First-principles data

Within hybrid DFT (HSE06), TiHf2S2Se4 in C2 (remark: doubtful: it includes the strain energy of another functional's geometry) is found to have a formation energy of -1.50 eV/atom. Within N12, AuNi2Sn in P4/mmm is found to have a formation energy of -0.24 eV/atom.